First-principles data

Calculations on Ru2CuAl6 (C2/m) (C2/m order) with r²SCAN+SOC yield a near-Fermi-level density of states (DOS, window half-width ≈ 0.4 eV) of 0.446 states/eV per atom and an energy relative to the ordered Immm structure of -0.916 meV/atom.